compound & system & theory & remark & p-type Schottky barrier height (Fermi level to oxide VBM) [eV] \\
\hline
a stack of amorphous Ta2O5 between TiN(001) electrodes & interface 1 & HSE & one small model of the interface; this method failed its lab check on electron barriers & 4.25 \\